Calculated properties

Zr6CO2 in P-31m
functional: DFT-r2SCAN
G: 68 GPa
elastic modulus: 180 GPa

InZr4N in P2/m
functional: DFT-r2SCAN
G: 55 GPa
elastic modulus: 142 GPa